Computed values

Hf2Zr2C3 (R3m), neutral carbon monovacancy (site 3 of 3), 28-atom host supercell, chemical potentials taken from the elemental phases by PET-MAD-S 1.6 (machine-learned potential) => defect formation energy 1.9 eV